- Fe2Co3Ni3 [Fmmm], -4.5% uniaxial strain along [010], other dimensions held: PBEsol mean nearest-neighbour distance 2.404 Å, shortest Fe nearest-neighbour distance 2.404 Å, first-shell Fe bond distance (max.) 2.464 Å
- orthorhombic In2BiBr [#44], +2.25% biaxial (001) strain at constant perpendicular cell length: PBEsol mean nearest-neighbour distance 2.986 Å, shortest Br nearest-neighbour distance 3.079 Å, first-shell Br bond distance (max.) 3.079 Å
- tetragonal HfVO4 [#115], under 3 GPa: PBE (remark: doubtful) mean nearest-neighbour distance 1.981 Å
- trigonal Mg2HgS2Se [#156], lattice fixed to that of Cd2HgS2Se: PBEsol mean nearest-neighbour distance 2.551 Å, mean Mg-site bond distance (CN = 4) 2.543 Å